We ran r2SCAN+SOC on YLaMg [I4mm] and found that its calculated bandgap is 0.00 eV. When AgF2H [P63/mmc] (+4.5% shear strain between [1-100] and [0001]) is calculated with PBEsol, the calculated bandgap is 1.43 eV. We ran MS0 on Ir7Os [Fm-3m] and found that its calculated bandgap is 0.00 eV. We ran rev-vdW-DF2+U on spinel MgV2O4 [Fd-3m] (remark: not the ground state) and found that its calculated bandgap is 0.00 eV. When ZnKSb [P6_3/mmc] is calculated with RS-DDH+SOC, the calculated bandgap is 1.03 eV. When SnGe [P6_3mc] (+1% uniaxial strain along [0001], other dimensions held) is calculated with HSEsol, the calculated bandgap is 0.00 eV. We ran r2SCAN+D3(BJ) on BaAs2O4 [R-3m] and found that its calculated bandgap is 2.59 eV. We ran PBE0 on Ga4PAs2Sb [Pmm2] (on the lattice of Al4PAs2Sb) and found that its calculated bandgap is 1.61 eV. When AlGa6AsSb6 [Imm2] (+1% uniaxial strain along [100]) is calculated with SG4, the calculated bandgap is 0.28 eV. We ran PBEsol+D3(BJ) on AlAgSiTe4 [I-4] and found that its calculated bandgap is 1.22 eV. When Ga2PSb [I-42d] is calculated with HSE06, the calculated bandgap is 1.57 eV. When AlSCl [P3m1] (+1.5% uniaxial strain along [1-100], other dimensions held) is calculated with rVV10, the calculated bandgap is 3.43 eV. We ran HSE06 on ZrRb2Cl2Br4 [C2/m] and found that its calculated bandgap is 4.05 eV. When Ga2Al2SbAs3 [Pmm2] (-0.75% biaxial strain in the (001) plane) is calculated with DD-RSH-CAM, the calculated bandgap is 1.24 eV. We ran DSH on Cd3MgS2Se2 [R3m] and found that its calculated bandgap is 1.23 eV. We ran HSE06 on AuKRbSb [P2_1/m] (on the lattice of RbKAuAs) and found that its calculated bandgap is 1.52 eV. When SnSi3CGe3 [R3m] is calculated with PBEsol, the calculated bandgap is 0.00 eV. When GaTlSSe [C2/m] (-3% uniaxial strain along [100]) is calculated with HSE06, the calculated bandgap is 0.86 eV. We ran HSEsol on AlMn2LaMg [I-4m2] (remark: doubtful: it relaxed to a cell whose proportions differ from the given one's by over 8%) and found that its calculated bandgap is 0.00 eV. We ran HSE06 on stannite ZnCu2SiTe4 [I-42m] (-1.2% biaxial strain in the (100) plane) and found that its calculated bandgap is 1.07 eV. Measurements on unstrained ZnCu2SiTe4 (tetragonal, I-42m) find a band gap of 1.47 eV. We ran mBJ on Al2CuAsSe2 [I-4m2] and found that its calculated bandgap is 1.35 eV. When rock-salt InP [Fm-3m] is calculated with HSE06, the calculated bandgap is 0.00 eV. As measured, InP (phase not stated) has a band gap of 1.35 eV (direct, unstrained). We ran DSH on NaK3Se4O10 [Pm] and found that its calculated bandgap is 4.67 eV. When CdMg5S6 [Cm] is calculated with HSE06, the calculated bandgap is 3.97 eV. We ran PBEsol on IrHf7 [I4/mmm] and found that its calculated bandgap is 0.00 eV. We ran optB88-vdW on HfCuAl2 [P4/mmm] and found that its calculated bandgap is 0.00 eV. When CuAuY2Ge2 [P3m1] is calculated with r²SCAN, the calculated bandgap is 0.00 eV. When YTeBr [Pmmn] is calculated with r2SCAN+D3(BJ), the calculated bandgap is 1.63 eV. When InSc3N4 [P4/mmm] (+1% uniaxial strain along [001]) is calculated with HSEsol, the calculated bandgap is 1.31 eV. We ran HSE06 on Ga5InAs6 [P31m] (+3% uniaxial strain along [11-20]) and found that its calculated bandgap is 0.76 eV. When SnScSbTe4 [R3m] is calculated with HSEsol, the calculated bandgap is 0.62 eV. We ran HSE06 on VTi4C4 [I4/m] and found that its calculated bandgap is 0.00 eV.